First-principles data

* La2NiAs2 (#194): r2SCAN meta-GGA elastic constant (C11) 141 GPa, elastic constant (C12) 64.8 GPa, elastic constant (C13) 61.3 GPa, elastic constant (C33) 131 GPa, elastic constant (C44) 54.6 GPa
* HfTi2InN (#123): r2SCAN meta-GGA elastic constant (C11) 227 GPa, elastic constant (C12) 155 GPa, elastic constant (C13) 86.4 GPa, elastic constant (C33) 295 GPa, elastic constant (C44) 50.9 GPa, elastic constant (C66) 88.7 GPa